| compound | symmetry | system | theory | remark | result |
|---|---|---|---|---|---|
| N(CH3)3 adsorbed on Rh(111) precovered with 9.9 AlCl per nm² | - | 1.01 nm² cell | r2SCAN+rVV10//rev-vdW-DF2 | the same calculation in rev-vdW-DF2 missed its lab check on clean surfaces; the slab's lower magnetic state isn't used | adsorption energy (negative if bound) -0.40 eV |
| Pca2₁ Hf0.5Zr0.5O2 with 6.25% Nb on cation sites and 3.12% N on anion sites | - | unstressed, disorder represented by a single Hf15Zr15Nb2O62N2 quasirandom cell | HSE06 | - | mean static permittivity (at fixed strain) 24.2; static permittivity along the long axis a (at fixed strain) 20.0; static permittivity along b (at fixed strain) 26.2; static permittivity along the polar axis c (at fixed strain) 26.3 |
| ferroelectric orthorhombic hafnium(IV) oxide | - | interstitial Cu | G₀W₀@r2SCAN + r2SCAN relaxation energies | a lower state may be missing; less sure for a partly filled d or f shell; the carriers may be the host's own; a charge may not be stable; the host's gap may be too narrow; not converged with the cell's size; not checked against measurements | transition level above valence band (+3/+2) 0.57 eV |
| 4H-carborundum | P63mc, No. 186 | P replacing Si next to the Si vacancy, 4H polytype, charge -1, spin 1, on the hexagonal site of Si and the quasi-cubic site of Si, about Cs symmetry, nucleus: C with 3 Si at 1.82 Å, 3.32 Å from the atom with the most spin | r2SCAN on HSE06 geometries | in a test radical the isotropic part was over 25% off the all-electron value | isotropic ¹³C hyperfine coupling a 71.3 MHz; axial ¹³C hyperfine coupling b (A∥ = a + 2b) 19.2 MHz |
| anatase TiO2 with 2 Sc for Ti and 1 O vacancy in 24 formula units | - | lowest arrangement found, stress-free, space group Pmm2, the ideal anatase cell's axes a ≤ b | r2SCAN+rVV10 | not checked against measurements | lattice constant a 3.782 Å; lattice constant b 3.786 Å; lattice constant c 9.659 Å; volume per formula unit 34.57 Å³ |
| isolated neutral Be–Sc atom pair | - | lowest electronic state obtained, classical binary collision, repulsive part of the potential only, energy in the centre-of-mass frame | scalar-relativistic ωB97M-V | not checked against measurements | momentum-transfer cross section (at 100 eV) 1.85 Å²; momentum-transfer cross section (at 300 eV) 0.916 Å²; momentum-transfer cross section (at 1000 eV) 0.357 Å²; momentum-transfer cross section (at 3000 eV) 0.131 Å² |
| the gas-phase dissociative ionization e⁻ + TaO → Ta + O⁺ + 2 e⁻ | - | - | PBE0-D3(BJ)//ωB97X-D3(BJ) | not checked against measurements; includes a large, rough spin-orbit shift; an atom's spin-orbit lowering may be too small | thermochemical threshold energy at 0 K 21.59 eV |
| slab model of the orthorhombic Pca21 Hf0.5Zr0.5O2 (111) surface (free-standing, 5 cation layers) | - | P ∥ c, alt. Hf/Zr planes, O swapped for 2 F on both sides, 2× per side per 45 Å² | one-shot HSE06 on r2SCAN+rVV10 orbitals and geometries | this method missed its lab check; the k-mesh can miss a band edge | ionisation energy (from the bulk band edge, polarization's positive face) 7.33 eV; ionisation energy (from the bulk band edge, polarization's negative face) 10.49 eV |
| dissociative electron capture by La(OH) in the gas phase to form La⁻ and OH | - | - | r2SCAN-D4//ωB97X-D3(BJ) | not checked against measurements; an atom's spin-orbit lowering may be too small | thermochemical threshold energy at 0 K 4.78 eV |
| perovskite-type SrHfO3 in which calcium replaces 4 of the strontium atoms in 8 formula units | - | single SQS realization in space group Pm, no external stress, a ≤ b ≤ c in the pseudocubic frame | LDA | the same calculation in PBEsol on the r2SCAN+rVV10 structure missed its lab check | optical permittivity along a 4.43; optical permittivity along b 4.47; optical permittivity along c 4.51 |
| amorphous InGaZnO4 with a low mass density of 5.24 g cm⁻³ | - | Ga atom (bonded to 3 O and 1 H; to 4 O without the defect; 1.84 Å from the defect) at an O vacancy holding one H (charge +1; as H on metal; the missing O was bonded to 2 Ga and 1 Zn; nearest metals Ga at 1.7 Å, Ga at 1.8 Å, Zn at 3.4 Å, Ga at 3.9 Å and In at 3.9 Å) | LAK on r2SCAN geometries | such values missed their lab check; a learned potential made the glass | quadrupole coupling C_Q of ⁷¹Ga 33.4 MHz |
| Ru(CH2CHCHCH2)(PhEt) adsorbed on Ru(0001) | - | PhEt: ethylbenzene | RPBE//rev-vdW-DF2 | the same calculation in rev-vdW-DF2 missed its lab check | adsorption energy (negative if bound) -0.40 eV; formation energy (against Ru(s), CH4(g) and H2(g)) 14.22 eV |
| Mo(110) (clean surface) | - | reaction GaMe3 → GaMe2* + Me* (GaMe3 = trimethylgallium), slab cell with a surface area of 1.12 nm² | RPBE//r2SCAN+rVV10 | not checked against measurements | reaction energy (from the separated reactants to the adsorbed products) -1.20 eV |
| amorphous In-Ga-O with In:Ga = 3:1 | - | O atom (bonded to 4 In at 2.09 to 2.25 Å), defect-free quenched configuration #2 | HSE06 on r2SCAN geometries | such values missed their lab check; a learned potential made the glass | quadrupole coupling C_Q of ¹⁷O -2.68 MHz |
| gas-phase dissociative electron attachment e⁻ + SiCl2(SMe2) → SiCl2⁻ + Me2S | - | - | r2SCAN-D4//ωB97X-D3(BJ) | not checked against measurements | thermochemical threshold energy at 0 K -0.50 eV |
| gaseous SiMe3(OAc) | - | - | PBE0-D3(BJ) | - | dipole moment 1.83 D; HOMO energy -7.83 eV; calculated HOMO-LUMO gap 7.56 eV; zero-point energy 427.7 kJ/mol; standard entropy at 298 K 441 J/(mol K); harmonic wavenumber of the strongest infrared band 869 cm-1 |
| aqueous-phase conversion of [VO2F(OH)]⁻ to [VO2F2]⁻ by HF with release of H2O | - | - | ωB97M-V/SMD//B3LYP-D4 with 12 explicit outer waters plus a DLPNO-CCSD(T) correction found without them | not checked against measurements, and ωB97M-V/SMD's mean absolute error on binding constants is 1.8 log units; a large T1 diagnostic | log10 of the equilibrium constant at 25 °C 1.1 |
| Ca substituting for Al at the 180° domain wall on (10-10) in wurtzite AlN | - | IDB* zigzag wall, q = -1, 93 Å² of wall per defect | r2SCAN+rVV10 | - | shortest bond of Ca (at its best place at the wall) 2.16 Å; Bader charge of Ca (at its best place at the wall) 1.41 e; shortest bond of Ca (in its preferred domain) 2.18 Å; Bader charge of Ca (in its preferred domain) 1.41 e |
| reaction Ni(EtCp)2* + H* → Ni(EtCp)* + EtCpH* on Al/Ni-terminated NiAl(110) | - | EtCpH: 1-ethylcyclopentadiene | optB88-vdW//rev-vdW-DF2 | this method puts whole depositions too far uphill | reaction energy (each species adsorbed separately) -1.49 eV |
| the Σ9 (110) twist grain boundary in fcc Ir | - | - | r2SCAN | - | shortest Ir-Ir distance 2.45 Å |
| aqueous acid–base equilibrium [Co(SO4)(H2O)5] ⇌ H⁺ + [Co(SO4)(OH)(H2O)4]⁻ | - | ligand, in any protonation state: sulfate | ωB97M-V/SMD//B3LYP-D4 with no outer waters and a literature proton hydration energy | this method missed its lab check; the method's mean absolute error on like measurements is 4.1 log units | pKa at 25 °C 10.7; standard Gibbs energy of reaction at 25 °C 60.8 kJ/mol |
| gas-phase dissociative electron attachment e⁻ + IrCp(NH3) → IrCp⁻ + NH3 | - | - | ωB97M-V//ωB97X-D3(BJ) | not checked against measurements | thermochemical threshold energy at 0 K 0.50 eV |
| cleavage of the Si–Si bond in the Si cluster model Si(SiH3)2(OH)-SiH3 by aqueous F⁻ | - | no further explicit waters, etchant at 1 mol/L, associative path | DLPNO-CCSD(T)/CBS//B3LYP-D4 plus ωB97M-V/SMD solvation | this method missed its lab check; with so few waters the separated reactants lie too high, so the etchant seems too reactive | Gibbs energy barrier at 25 °C (largest rise from the reactants or any minimum reached first) 27.4 kJ/mol; log10 of the Eyring rate per bond in s⁻¹ (25 °C, 1 mol/L of etchant) 8.0 |
| amorphous 3:1:1 indium-gallium-zinc oxide | - | O atom (of a hydroxyl; neighbours Zn at 2.12 Å (which has 4 O), In at 2.20 Å (5 O), In at 2.27 Å (4 O); H at 0.985 Å; 0.99 Å from the defect) at interstitial H (charge -1; as a hydroxyl; nearest metals In at 2.5 Å, Zn at 2.7 Å, In at 2.7 Å, In at 2.8 Å and Zn at 3.1 Å) | r2SCAN | not checked against measurements; a learned potential made the glass; it may ionize in a larger cell; metals trap two of the electrons, and in HSE06 such forms are almost never as stable as charge +1; without the cell's charged background, about 0.2 eV higher per unit of positive charge; with the core hole its sign may differ | initial-state O 1s binding-energy shift (relative to its element's mean in the defect-free film) 0.87 eV; initial-state O 1s binding-energy shift (relative to the same atom without the defect) 1.41 eV |